Within r²SCAN+rVV10, C$_{12}$H$_9$BrClN$_3$O$_4$ (P$\bar{1}$, No. 2) is found to have an average atomic basin volume of carbon from Bader analysis of 9.6 Å3, an average atomic basin volume of hydrogen from Bader analysis of 4.5 Å3, an average atomic basin volume of oxygen from Bader analysis of 17.0 Å3, an average atomic basin volume of nitrogen from Bader analysis of 12.6 Å3, an average atomic basin volume of bromine from Bader analysis of 34.5 Å3 and an average atomic basin volume of chlorine from Bader analysis of 29.9 Å3.
Within r²SCAN+rVV10, CuCa$_2$Si (R3m, No. 160) is found to have an average atomic basin volume of calcium from Bader analysis of 27.6 Å3, an average atomic basin volume of copper from Bader analysis of 22.1 Å3 and an average atomic basin volume of silicon from Bader analysis of 30.5 Å3.
WRh5Ga4 (P4/mmm) was studied in r2SCAN, where its average atomic basin volume of tungsten from Bader analysis equals 14.4 Å3, its average atomic basin volume of rhodium from Bader analysis equals 16.0 Å3 and its average atomic basin volume of gallium from Bader analysis equals 10.7 Å3.
Within r2SCAN, Mg$_7$Pr$_4$Ge$_6$ (C2/m, No. 12) is found to have an average atomic basin volume of praseodymium from Bader analysis of 23.4 Å3, an average atomic basin volume of magnesium from Bader analysis of 7.5 Å3 and an average atomic basin volume of germanium from Bader analysis of 41.5 Å3.
SnCs$_2$P$_2$ (Ibam, No. 72) was studied in r²SCAN+rVV10, where its average atomic basin volume of cesium from Bader analysis equals 41.1 Å3, its average atomic basin volume of tin from Bader analysis equals 20.8 Å3 and its average atomic basin volume of phosphorus from Bader analysis equals 40.0 Å3.
Within r2SCAN, SnCu$_2$Hf$_2$ (Cmmm, No. 65) is found to have an average atomic basin volume of hafnium from Bader analysis of 15.5 Å3, an average atomic basin volume of copper from Bader analysis of 15.8 Å3 and an average atomic basin volume of tin from Bader analysis of 25.1 Å3.
MgPt2In (P4/mmm) was studied in r2SCAN, where its average atomic basin volume of magnesium from Bader analysis equals 5.2 Å3, its average atomic basin volume of platinum from Bader analysis equals 22.6 Å3 and its average atomic basin volume of indium from Bader analysis equals 15.5 Å3.
Within r²SCAN+U+rVV10, MnCaTl$_2$Cl$_6$ (R$\bar{3}$, No. 148) is found to have an average atomic basin volume of thallium from Bader analysis of 31.8 Å3, an average atomic basin volume of calcium from Bader analysis of 12.7 Å3, an average atomic basin volume of manganese from Bader analysis of 11.0 Å3 and an average atomic basin volume of chlorine from Bader analysis of 30.1 Å3.
Within r2SCAN, Cd$_2$Na$_2$O$_3$ (P2$_1$/c, No. 14) is found to have an average atomic basin volume of sodium from Bader analysis of 8.9 Å3, an average atomic basin volume of cadmium from Bader analysis of 19.0 Å3 and an average atomic basin volume of oxygen from Bader analysis of 17.0 Å3.
Within r2SCAN, Ir$_4$WV$_3$ (Cmmm, No. 65) is found to have an average atomic basin volume of vanadium from Bader analysis of 9.0 Å3, an average atomic basin volume of tungsten from Bader analysis of 13.6 Å3 and an average atomic basin volume of iridium from Bader analysis of 17.8 Å3.
NiRh4Zn3 (Pmmm) was studied in r2SCAN, where its average atomic basin volume of nickel from Bader analysis equals 10.4 Å3, its average atomic basin volume of rhodium from Bader analysis equals 15.8 Å3 and its average atomic basin volume of zinc from Bader analysis equals 10.3 Å3.
Within r2SCAN, Li2MoO3(TeO3) (P21/c) is found to have an average atomic basin volume of lithium from Bader analysis of 3.2 Å3, an average atomic basin volume of molybdenum from Bader analysis of 9.2 Å3, an average atomic basin volume of tellurium from Bader analysis of 17.7 Å3 and an average atomic basin volume of oxygen from Bader analysis of 14.8 Å3.
Within r2SCAN, GaNiBa (P2$_1$3, No. 198) is found to have an average atomic basin volume of barium from Bader analysis of 28.3 Å3, an average atomic basin volume of nickel from Bader analysis of 21.3 Å3 and an average atomic basin volume of gallium from Bader analysis of 24.1 Å3.
AlZnBaF$_7$ (P2$_1$/c, No. 14) was studied in r2SCAN, where its average atomic basin volume of barium from Bader analysis equals 22.9 Å3, its average atomic basin volume of zinc from Bader analysis equals 8.7 Å3, its average atomic basin volume of aluminum from Bader analysis equals 3.0 Å3 and its average atomic basin volume of fluorine from Bader analysis equals 13.1 Å3.
LaPt5 (P6/mmm) was studied in r2SCAN, where its average atomic basin volume of lanthanum from Bader analysis equals 20.0 Å3 and its average atomic basin volume of platinum from Bader analysis equals 18.4 Å3.
Within r2SCAN, HfZr4Ge4 (P41212) is found to have an average atomic basin volume of hafnium from Bader analysis of 15.5 Å3, an average atomic basin volume of zirconium from Bader analysis of 15.8 Å3 and an average atomic basin volume of germanium from Bader analysis of 23.4 Å3.